Simulation summary

At the HSE06 level, a hydrogen interstitial (H_i) in wurtzite-stannite Cu2MgSiS4 shows a transition level ε(1+/1-) measured from the VBM of 1.24 eV and a transition level ε(1+/1-) measured down from the CBM of 1.83 eV.
According to r2SCAN with HSE06 band edges, a nitrogen atom occupying a silicon lattice site (N_Si) in β-silicon triboride (site multiplicity 8, Wyckoff letter i, coordinates 0.23, 0.25, 0.56) (remark: further charges may be stable) has a transition level ε(0/1-) measured from the VBM of 1.25 eV and a transition level ε(0/1-) measured down from the CBM of 0.93 eV.
At the r2SCAN with HSE06 band edges level, a ruthenium interstitial (Ru_i) in t-zirconium dioxide (remark: further charges may be stable) shows a transition level ε(4+/3+) measured from the VBM of 1.70 eV, a transition level ε(4+/3+) measured down from the CBM of 4.01 eV, a transition level ε(3+/2+) measured from the VBM of 2.27 eV, a transition level ε(3+/2+) measured down from the CBM of 3.44 eV, a transition level ε(2+/0) measured from the VBM of 4.28 eV and a transition level ε(2+/0) measured down from the CBM of 1.42 eV.
According to r2SCAN with HSE06 band edges, a gallium antisite on the nitrogen site (Ga_N) in La2GaN3 (C2/c, No. 15) (Wyckoff position 4e at (0, 0.99, 0.25)) (remark: further charges may be stable) has a transition level ε(0/1-) measured from the VBM of 1.77 eV, a transition level ε(0/1-) measured down from the CBM of 0.85 eV, a transition level ε(1-/2-) measured from the VBM of 2.34 eV and a transition level ε(1-/2-) measured down from the CBM of 0.29 eV.
According to DD-RSH-CAM, a fluorine atom occupying an oxygen lattice site (F_O) in V2O3(SeO4)2 (C2/c, No. 15) (at (0.15, 0.12, 0.91), Wyckoff 8f) has a transition level ε(1+/0) measured from the VBM of 1.58 eV and a transition level ε(1+/0) measured down from the CBM of 3.87 eV.
According to r2SCAN+rVV10 with HSE06 band edges, Ho incorporated on the Sn sublattice in HfSnS3 (Pnma) (remark: 4f levels left out) has a transition level ε(1+/0) measured from the VBM of 1.65 eV and a transition level ε(1+/0) measured down from the CBM of 0.02 eV.
According to DD-RSH-CAM, the hydrogen vacancy (V_H) in β-yttrium borohydride has a transition level ε(1+/0) measured from the VBM of 5.48 eV, a transition level ε(1+/0) measured down from the CBM of 2.69 eV, a transition level ε(0/1-) measured from the VBM of 6.86 eV and a transition level ε(0/1-) measured down from the CBM of 1.30 eV.
According to r2SCAN+rVV10 with HSE06 band edges, a selenium self-interstitial (Se_i) in Zn3TeSe2 (Cc, No. 9) has a transition level ε(2+/1+) measured from the VBM of 0.16 eV, a transition level ε(2+/1+) measured down from the CBM of 2.11 eV, a transition level ε(1+/0) measured from the VBM of 0.30 eV, a transition level ε(1+/0) measured down from the CBM of 1.97 eV, a transition level ε(0/2-) measured from the VBM of 2.24 eV and a transition level ε(0/2-) measured down from the CBM of 0.03 eV.
According to r2SCAN with HSE06 band edges, a vanadium atom occupying a silver lattice site in RbAg3S2 (C2/m, No. 12) (site multiplicity 4, Wyckoff letter i, coordinates 0.4, 0, 0.35) (remark: further charges may be stable) has a transition level ε(3+/2+) measured from the VBM of 0.03 eV and a transition level ε(3+/2+) measured down from the CBM of 1.11 eV.
At the r2SCAN with HSE06 band edges level, C on P's site in beta-CdP2 (P43212) (site 8b at 0.02 0.02 0.63) shows a transition level ε(1+/0) measured from the VBM of 0.47 eV, a transition level ε(1+/0) measured down from the CBM of 1.67 eV, a transition level ε(0/1-) measured from the VBM of 0.62 eV and a transition level ε(0/1-) measured down from the CBM of 1.52 eV.
At the HSE06 level, the boron-fluorine pair (B_Si–F_O) in hafnon (hafnium silicate) shows a transition level ε(1+/0) measured from the VBM of 0.36 eV, a transition level ε(1+/0) measured down from the CBM of 6.88 eV, a transition level ε(0/2-) measured from the VBM of 6.50 eV and a transition level ε(0/2-) measured down from the CBM of 0.74 eV.
At the r2SCAN with HSE06 band edges level, a carbon atom occupying an oxygen lattice site (C_O) in Ge(TeO3)2 (P2_1/c, No. 14) (Wyckoff position 4e at (0.29, 0.15, 0.99)) shows a transition level ε(4+/2+) measured from the VBM of 1.72 eV, a transition level ε(4+/2+) measured down from the CBM of 3.66 eV, a transition level ε(2+/1+) measured from the VBM of 2.78 eV, a transition level ε(2+/1+) measured down from the CBM of 2.60 eV, a transition level ε(1-/2-) measured from the VBM of 3.25 eV and a transition level ε(1-/2-) measured down from the CBM of 2.13 eV.
According to r2SCAN+rVV10 with HSE06 band edges, a titanium antisite on the tin site (Ti_Sn) in TiSnO3 (P2_1/m, No. 11) has a transition level ε(0/2-) measured from the VBM of 2.50 eV, a transition level ε(0/2-) measured down from the CBM of 0.58 eV, a transition level ε(2-/3-) measured from the VBM of 2.58 eV and a transition level ε(2-/3-) measured down from the CBM of 0.50 eV.
According to HSE06, the sodium-sodium pair (Na_Cd–Na_Cd) in zinc-blende cadmium telluride (F-43m, No. 216) (remark: a lower state of Na_Cd–Na_Cd(0) may be missing) has a transition level ε(0/2-) measured from the VBM of 0.61 eV and a transition level ε(0/2-) measured down from the CBM of 0.90 eV.
At the r2SCAN with HSE06 band edges level, a chlorine atom occupying a selenium lattice site (Cl_Se) in palladium(II) selenide (PdSe) (P4_2/mbc, No. 135) (Wyckoff site 8g, x = 0.4, y = 0.9, z = 0.25) (remark: further charges may be stable) shows a transition level ε(1+/0) measured from the VBM of 0.91 eV and a transition level ε(1+/0) measured down from the CBM of 0.01 eV.
At the HSE06 level, the carbon-titanium pair (C_Al–Ti_Al) in α-aluminum oxide (R-3c, No. 167) (remark: C_Al–Ti_Al(-1) has rearranged away from the named sites; C_Al–Ti_Al(-3) has rearranged away from the named sites) shows a transition level ε(1-/3-) measured from the VBM of 5.98 eV and a transition level ε(1-/3-) measured down from the CBM of 2.12 eV.